Rb<sub>4</sub>Ca<sub>3</sub>CdCl<sub>12</sub> (Im-3m), under uniaxial strain of +1.5% in the [001] direction, other dimensions fixed / PET-MAD-S 1.6 (machine-learned potential) / strain energy: 1.226 meV per atom / longitudinal stress in uniaxial tension (+) or compression (−): 0.827 GPa
ReNCl4 (I4), +0.8% uniaxial strain along [001] / rev-vdW-DF2 / strain energy: 0.246 meV per atom / longitudinal stress in uniaxial tension (+) or compression (−): 0.514 GPa
ordered Mg<sub>0.25</sub>Zn<sub>0.75</sub>S<sub>0.25</sub>Se<sub>0.75</sub> (Pm), biaxial ε<sub>∥</sub> = -2%, (001) plane / MACE-MPA-0 (machine-learned potential) / strain energy: 3.984 meV per atom / average of the two in-plane principal stresses (tension taken as positive): -1.366 GPa
ordered PtS<sub>0.5</sub>Se<sub>1.5</sub>, freestanding sheet, +1.2% equibiaxial in-plane strain / DFT (PBE) / strain energy: 3.305 meV per atom / average in-plane stress σ<sub>2D</sub> (+ tensile, − compressive): 1.110 N/m
ordered Rb<sub>0.5</sub>K<sub>0.5</sub>DyS<sub>2</sub> (C2/m), biaxial ε<sub>∥</sub> = -2%, (001) plane / SevenNet-0 (machine-learned potential) / strain energy: 6.373 meV per atom / average of the two in-plane principal stresses (tension taken as positive): -1.939 GPa
TaWS<sub>2</sub>Se<sub>2</sub> (P3m1), [1-100] axis strained uniaxially by +1.2% / PBE+D3(BJ) / strain energy: 1.479 meV per atom / longitudinal stress in uniaxial tension (+) or compression (−): 2.146 GPa
Nb<sub>2</sub>TiRe (P2/m), biaxial ε<sub>∥</sub> = +2.4%, (001) plane / PET-OMAD-S (machine-learned potential) / strain energy: 14.37 meV per atom / average of the two in-plane principal stresses (tension taken as positive): 5.890 GPa
PbB<sub>2</sub>GeO<sub>6</sub> (R-3), biaxial ε<sub>∥</sub> = -3%, (0001) plane / DFT (PBE) / strain energy: 16.59 meV per atom / average of the two in-plane principal stresses (tension taken as positive): -7.629 GPa